Calculated properties

Task: estimate the r2SCAN+rVV10 result for a t-HfO2 (101) slab in vacuum (P42/nmc, 8 cation layers) (indices w.r.t. 3.6×3.6×5.2 Å cell, O swapped for 2 F on both sides, 4× per side per 45 Å²) (remark: not checked against measurements; it may have no barrier to the lower form; only metastable).
Answer: effective coordination number in cation layer 1, counted from the surface with the higher vacuum level 6.9, effective coordination number in cation layer 2, counted from the surface with the higher vacuum level 6.1, effective coordination number in cation layer 3, counted from the surface with the higher vacuum level 6.6, effective coordination number in cation layer 4, counted from the surface with the higher vacuum level 6.7, effective coordination number in cation layer 5, counted from the surface with the higher vacuum level 6.7 and effective coordination number in cation layer 6, counted from the surface with the higher vacuum level 6.5